We ran HSE06 on the zirconium–hydrogen complex (Zr_Si–H_i) in alpha-quartz SiO2 [P3221] (charge 0, spin 1/2, about C1 symmetry, nucleus: Zr with 4 O at 1.93 to 2.19 Å, part of the defect and with the most spin) (remark: not checked against measurements; this charge is never the stable one; the sign means little, as η is near 1) and found that its ⁹¹Zr quadrupole coupling constant C_Q is 46.2 MHz and its electric field gradient asymmetry parameter is 1.
When an O atom (bonded to 1 In and 3 Zn; 3.51 Å from the defect) at interstitial H (charge -1; as a hydroxyl; nearest metals In at 2.3 Å, In at 2.7 Å, Zn at 2.8 Å, In at 2.8 Å and Zn at 3.0 Å) in amorphous In-Zn oxide (In:Zn = 1:1) is calculated with HSE06 on r2SCAN geometries (remark: such values missed their lab check; a learned potential made the glass; it may ionize in a larger cell; metals trap two of the electrons, and in HSE06 such forms are almost never as stable as charge +1; includes a lasting rearrangement of the glass), the nuclear quadrupole coupling constant C_Q of ¹⁷O is 1.85 MHz.
When an isolated pair of neutral Co and Cu atoms (lowest electronic state found) is calculated with scalar-relativistic r2SCAN, the highest occupied molecular orbital (HOMO) energy at r = 0.6 Å is -5.43 eV, the highest occupied molecular orbital (HOMO) energy at r = 0.7 Å is -5.50 eV, the highest occupied molecular orbital (HOMO) energy at r = 0.8 Å is -5.30 eV, the highest occupied molecular orbital (HOMO) energy at r = 0.9 Å is -5.08 eV, the highest occupied molecular orbital (HOMO) energy at r = 1 Å is -4.36 eV and the highest occupied molecular orbital (HOMO) energy at r = 1.1 Å is -3.90 eV.
We ran transition-state theory with Eckart tunneling on PBE0-D3(BJ)//ωB97X-D3(BJ) on the gas-phase ligand-exchange reaction NbI5 + SiH3N(CH3)2 → Nb(N(CH3)2)I4 + SiH3I (remark: not checked against measurements) and found that its log10(k_∞/cm³ molecule⁻¹ s⁻¹) at 100 °C is -23.1, its log10(k_∞/cm³ molecule⁻¹ s⁻¹) at 200 °C is -21.7, its log10(k_∞/cm³ molecule⁻¹ s⁻¹) at 300 °C is -20.8 and its log10(k_∞/cm³ molecule⁻¹ s⁻¹) at 400 °C is -20.2.
When a tungsten substitutional on nickel (W_Ni) in NiSi2 [Fm-3m] is calculated with PBEsol (remark: not checked against measurements), the principal value of the isotropic elastic dipole tensor, P (positive = expansive) is 7.9 eV.
We ran r²SCAN on Mg on Hf's site in monoclinic HfO2 [P21/c] (net spin 0 μB at charge 0 and 1 μB at charge -1) (remark: one charge is never the lowest (negative U); the host also self-traps holes; such energies were too low in their lab check) and found that its vertical valence-band-to-defect transition energy, initial charge 0 is 4.54 eV.
When the reaction [C4H9S]* + Ru(EtCp)2 → EtCp* + [C4H9S]Ru(EtCp) (Ru(EtCp)2 = bis(ethylcyclopentadienyl)ruthenium) at a full inhibitor layer of butanethiol (bound by BuSH + OH* → C4H9S* + H2O; 5.7 per nm²), less one molecule per cell, on wurtzite CoO(0001) with 5.7 bridging OH per nm² (a model of cobalt's native oxide) (1.40 nm² cell, gas at 10 Pa) is calculated with transition-state theory on r2SCAN+rVV10 (remark: not checked against measurements; from a constrained structure, not a true saddle; the final products' energy is unknown; with estimated vibrations), the log10(r_net / s⁻¹) per site at 150 °C, competing reactions neglected is -71.1, the log10(r_net / s⁻¹) per site at 250 °C, competing reactions neglected is -57.7 and the log10(r_net / s⁻¹) per site at 350 °C, competing reactions neglected is -48.6.
When Te on Si's site next to interstitial O in diamond cubic Si [Fd-3m] (charge +2, C1 but nearly Cs symmetry, local vibrational mode: the 2nd highest of 2, mostly of atoms other than the defect's O) is calculated with r²SCAN, the harmonic vibrational frequency is 632 cm⁻¹, the harmonic vibrational frequency (64-site supercell, single k-point) is 644 cm⁻¹ and the harmonic wavenumber after ¹⁶O → ¹⁸O isotopic substitution of the defect's oxygen is 631 cm⁻¹.